Calculated properties

one Sc atom on a free-standing trigonal-prismatic (1H) TaS2 monolayer missing one S atom from its upper face | rev-vdW-DF2 (remark: the same calculation in r2SCAN+rVV10 missed its lab check) | transition-state energy for penetration relative to the free atom: -2.85 eV | relative energy of the pass-through transition state (zero: Sc atom in its bulk): 1.27 eV | saddle-point energy for permeation through the sheet, relative to an adatom on the pristine sheet: 3.56 eV